DFT (r2SCAN) predicts that LaNiRhSnAs (space group P4/nmm) has a mean Bader charge (La) of 1.58 e, a mean Bader charge (Ni) of -0.23 e, a mean Bader charge (Rh) of -0.80 e, a mean Bader charge (Sn) of 0.04 e and a mean Bader charge (As) of -0.59 e.
DFT (r2SCAN) predicts that AgSrZn (space group Pnma, orthorhombic) has a volume of 24.5 Å³/atom.